Calculated properties

- GaF3(01-12) at its fivefold site, reaction Ga(acnac)* + F* + Hacnac(g) → Ga(acnac)2* + HF(g) (acnac = 4-iminopent-2-en-2-olate) at a top Ga atom (originally bonded to 5 F), 2.01 nm² slab cell: ωB97M-V//r²SCAN+rVV10 (remark: not checked against measurements; a state may be metastable) reaction energy for uptake of the ligand 0.14 eV
- gaseous Co(MeCp)(chd)⁻, doublet, anion of: (1,3-cyclohexadiene)(methylcyclopentadienyl)cobalt: ωB97X-D3(BJ) smallest cobalt–carbon internuclear separation (central atom to ligand) 1.996 Å, largest Co–C separation between centre and ligand 2.261 Å, MeCp-Co-chd angle 175 degrees
- reaction Ir(C2H4)2(acac)* → Ir(C2H4)(acac)* + C2H4* on Ir(211) precovered with 7.7 O per nm², 1.82 nm² cell, acac: acetylacetonate: rev-vdW-DF2 (remark: DFT didn't follow the whole path) Ir-C bond length in the transition state (breaking bond) 2.12 Å, imaginary frequency of the transition state (magnitude, rigid slab) 131 cm^-1, net QTAIM charge on the adsorbate in the transition state 0.70 e, zero-point vibrational energy correction to the forward reaction barrier -0.05 eV
- amorphous In-Zn mixed oxide with a molar In-to-Zn ratio of 2:1, O atom (of a hydroxyl; neighbours Zn at 2.12 Å (which has 4 O), In at 2.13 Å (5 O), In at 2.25 Å (6 O); H at 1.023 Å; 1.02 Å from the defect) at interstitial H (charge +1; as a hydroxyl; nearest metals In at 2.6 Å, In at 2.7 Å, In at 2.7 Å, Zn at 2.8 Å and In at 2.9 Å): r²SCAN with half a core hole (remark: such values missed their lab check; a learned potential made the glass; includes a lasting rearrangement of the glass) O K-edge absorption onset shift relative to the same atom without the defect 1.44 eV, shift of the intensity-weighted mean energy of the O K-edge absorption vs. the same atom with the defect absent 1.49 eV
- a-InGaZnO4, reaction Zn-O + H2 → Zn-H + H-O of one molecule with one Zn-O bond, for one 2.05 Å bond chosen for a low-energy transition state, attacked Zn bonded to 4 O, leaving O bonded to 2 Ga and 2 Zn at 99°, 113° and 126° to that bond: r²SCAN on r²SCAN+rVV10 geometries (remark: the same calculation in r2SCAN+rVV10 missed its lab check on reaction energies; a learned potential made the glass; other bonds change too; the search is unsure in glasses with a metal; reducing the cations instead may be far more favourable) reaction energy relative to the gas-phase molecule and the pristine glass (negative = exothermic) 0.70 eV
- substitutional N on the O site in amorphous In-Zn-O (In:Zn = 1:2), Fermi level at the CB minimum, reservoirs ½N2 and ½O2: HISS (remark: a learned potential made the glass; not checked against measurements, and a related check on crystals missed) standard deviation of the formation energy over sites, charge state +1 0.50 eV
- TS1 for Ge–O bond cleavage in Ge(OGeH3)2(OH)-OGeH3 (GeO2 cluster model) by aqueous OH⁻, 3 further explicit waters, etchant at 1 mol/L, associative path; at this point: Ge-O forms and 2 H transfers: ωB97M-V/SMD//B3LYP-D4 Wiberg bond order between the central Ge and the leaving O 0.74, IAO partial charge of the central Ge 1.69 e, partial charge on the leaving oxygen from intrinsic atomic orbital analysis -0.94 e, Wiberg bond order (WBO) of the forming germanium–oxygen bond 0.24
- protolytic elimination of CH4 from Ta(CH3)3Cl2 + HI to form Ta(CH3)2Cl2I in the gas phase: transition-state theory with Eckart tunneling on ωB97M-V//ωB97X-D3(BJ) (remark: this method missed its lab check on rates) log10(k∞/cm³ molecule⁻¹ s⁻¹) at 100 °C -19.4, log10(k∞/cm³ molecule⁻¹ s⁻¹) at 200 °C -18.2, log10(k∞/cm³ molecule⁻¹ s⁻¹) at 300 °C -17.4, log10(k∞/cm³ molecule⁻¹ s⁻¹) at 400 °C -16.7
- clean RuAl(110) slab, C atom (bonded to 2 H and 2 C; one of 2 alike) of intact adsorbed (benzene)(1,3-cyclohexadiene)ruthenium, surface concentration Γ = 1.00 nm⁻²: r²SCAN+rVV10 (remark: partly dissociated, with a bond stretched by over 18%; at best metastable, as a reacted form is lower) vertical position with respect to the top non-H surface atom prior to adsorption 3.1 Å
- thermal ALD of Co on Co(0001) from Co(iPr-amd)2, then B2H6, doses: 10 Pa for 2 s then 100 Pa for 10 s, with 5 s purges, iPr-amd: N,N'-diisopropylacetamidinate: a mean-field microkinetic model on r²SCAN+rVV10//rev-vdW-DF2 (worse than guessing on published processes) (remark: this model missed its lab check; the precursor already loosens a ligand as it lands; the model has no sink for the precursor's carbon, so any that stays limits growth; the precursor may be bound too weakly, as this method favours another spin; saturation is unsure, as dense layers rebuild the surface; no growth of Co, with solid B favoured; that may be false, as this functional puts deposition too far uphill) net Co gain per ALD cycle at a substrate temperature of 200 °C 0.00 atoms/nm², net Co gain per ALD cycle at a substrate temperature of 300 °C 0.00 atoms/nm², net Co gain per ALD cycle at a substrate temperature of 400 °C 0.00 atoms/nm²
- vanadium aluminium carbide (P63/mmc, #194), Sn diffusing interstitially: RPBE on r²SCAN geometries (remark: not checked against measurements) in-plane migration barrier, (001) plane 1.31 eV, upper bound on the barrier to 3D long-range migration, Em 7.55 eV, transition-state solution energy of Sn, highest saddle, vs. elemental bulk Sn 5.33 eV
- RuTi (Pm-3m, #221), V_Ti–C complex, C adjacent to 4 Ru and 1 Ti, E_f(vacancy) included, reference states: C(diamond) for the solute, pure Ti for the removed atom: PBEsol on rescaled r²SCAN geometries (remark: not checked against measurements) E_sol (no ZPE) 4.64 eV
- amorphous In-Ga-Zn-O (In:Ga:Zn = 1:4:1), Ga atom (bonded to 4 O; 3.31 Å from the defect) at an O vacancy (charge +2; the missing O was bonded to 3 Ga; nearest metals Ga at 1.6 Å, Ga at 2.3 Å, Ga at 3.0 Å, Ga at 3.2 Å and Ga at 3.3 Å): DFT (r2SCAN) (remark: not checked against measurements; a learned potential made the glass; includes a lasting rearrangement of the glass; without the cell's charged background, about 0.2 eV higher per unit of positive charge; with the core hole its sign may differ) Ga 1s BE shift (initial state only) vs. mean Ga BE of the defect-free film 0.25 eV, Ga 1s binding energy shift without final-state effects, relative to the same atom in the absence of the defect 0.01 eV
- gaseous Rh(SiH3)(CO)3, name: tricarbonyl(silyl)rhodium: binary-encounter-Bethe (BEB) theory on G0W0 levels//ωB97X-D3(BJ) (remark: not checked against measurements) total EI cross section (10 eV) 0.321 Å², total EI cross section (12 eV) 1.34 Å², total EI cross section (15 eV) 3.39 Å², total EI cross section (20 eV) 7.20 Å², total EI cross section (30 eV) 13.3 Å², total EI cross section (50 eV) 18.2 Å²
- MgF2(110), reaction Mg* + 2 F* + 2 Si(CH3)3(OCH3)(g) → Mg vacancy + Mg(OCH3)2(g) + 2 SiF(CH3)3(g) at a top Mg atom (originally bonded to 5 F), 1.58 nm² cell: HSE06-D3(BJ)//r²SCAN+rVV10 (remark: r2SCAN+rVV10 missed its lab check on which materials etch) energy change of the overall reaction per etched atom 6.24 eV
- C on O's site with added H near the interface of amorphous Al2O3 on amorphous In3GaZn2O8, 2.3 Å into the amorphous In3GaZn2O8 from interface 1: hybrid DFT (HSE06) (remark: one site in one model; one charge is only metastable; the glass itself may hold the carrier; includes a wider rearrangement of the stack; its depth differs with its charge; this method missed its lab check) Et − Ev (+1/0), a-In3GaZn2O8 2.75 eV